DFT results

Compound; Symmetry; Theory; Energy of mixing from Ag2In2GeO6 and Ag2Ga2GeO6 in the C2/m structure [meV/atom]
Ag2InGaGeO6; C2, monoclinic; SCAN; 14.56